r2SCAN+rVV10 predicts that KOH·2H2O [I4mm] has a calculated density of 1.97 g/cm³, an energy above the lowest-energy combination of other phases of 20 meV atom⁻¹ and a cohesive energy of 3.59 eV atom⁻¹.

GGA-PBE predicts that hexagonal hafnium oxide [P$\bar{6}$2m, No. 189] has a calculated density of 11.64 g/cm³, an energy above the lowest-energy combination of other phases of 176 meV atom⁻¹ and a cohesive energy of 7.51 eV atom⁻¹. In the lab, HfO2 (monoclinic, P21/c) shows a cohesive energy of 7.6959 eV per atom (0 K). In the lab, HfO2 (phase not stated) shows a density of 10.108 g/cm³ (X-ray diffraction).

r²SCAN gives orthorhombic Cs$_3$NbIn$_2$Sn$_3$ [Cmcm, No. 63] a calculated density of 4.79 g/cm³, an energy above the lowest-energy combination of other phases of 153 meV atom⁻¹, a cohesive energy of 2.75 eV atom⁻¹ and a density of states at the Fermi energy of 0.67 per eV per atom.

r²SCAN predicts that cubic niobium nitride [Fm$\bar{3}$m, No. 225] has a calculated density of 8.27 g/cm³, a cohesive energy of 6.72 eV atom⁻¹ and a density of states at the Fermi energy of 0.43 per eV per atom. Measurements on it find a density of 8.47 g/cm³ (cubic, 298 K) and a cohesive energy of 7.405 eV per atom (NaCl type).